Calculated properties

compound; system; functional; remark; result
OsP2(101) [Pnnm] grown on LiI(100) [Fm-3m]; -; r2SCAN+rVV10 with HSE06 band edges; -; "valence band offset ΔE_v (positive if lower in LiI) 1.65 eV; conduction band offset ΔE_c (positive if lower in LiI) -1.93 eV"
substitutional C at the SiO2/Si(001) interface, Si site, rough interface model; 1.69×10¹⁴ per cm²; r²SCAN; "a lone dopant may differ; an idealized interface; this method failed its lab check"; "impurity energy at the interface relative to the Si interior -0.84 eV; upward shift of the SiO2 band edges relative to silicon caused by the dopant -0.05 eV"
Al6Ge5(10-11) [R-3c] grown on Si2N2O(100) [Cmc2_1]; -; r2SCAN+rVV10 with HSE06 band edges; -; "valence band offset ΔE_v (positive if lower in Si2N2O) 3.17 eV; conduction band offset ΔE_c (positive if lower in Si2N2O) -2.68 eV"
Pbcn BiVO4(010) on Pnma LaBO3(101); -; r2SCAN+rVV10 with HSE06 band edges; -; "valence band offset ΔE_v (positive if lower in LaBO3) -0.20 eV; conduction band offset ΔE_c (positive if lower in LaBO3) -3.38 eV"
amorphous Zn0.6Zr0.4O0.85N0.37 gate dielectric on InGaAs2; -; dielectric-dependent PBE0; "a learned potential made the glass; this method failed its lab check"; calculated E_g (insulator) 3.364 eV
crystalline IrRu on amorphous Al2O3, with 4.5 interfacial O atoms per nm²; -; r²SCAN; "a learned potential made the glass; this method failed its lab check"; gate electrode EWF 5.905 eV
amorphous Al0.8Hf0.2O1.16N0.29 gate dielectric on GaN; -; r2SCAN with hybrid band edges; a learned potential made the glass; valence band offset ΔE_v (positive if lower in Al0.8Hf0.2O1.16N0.29) 0.646 eV
Ag(111) on YSi(010) (CrB structure); -; r2SCAN+rVV10; this method failed its lab check; "separation work 1.79 J/m^2; work of adhesion (lesser of the work of separation and twice the metal surface energy) 1.79 J/m^2; angle of contact 63 °"
VSi2 on AlN(0001); -; r²SCAN; -; interfacial energy γ 2.61 J/m^2
Be(0001) on RuSi(110) (caesium chloride structure); -; r2SCAN+rVV10; -; metal–substrate distance 1.93 Å
Pnma Ca2Ge(100) on P63/mmc WSe2(0001); -; r2SCAN+rVV10; -; "ideal work of separation (W_sep) 0.58 J/m^2; shortest interatomic distance across the interface 2.93 Å; interfacial dipole -1.48 eV"
ZrS3 on SnS; -; HSE06 with r2SCAN's spin-orbit shift; -; "calculated band gap of SnS 2.126 eV; calculated band gap of ZrS3 2.013 eV"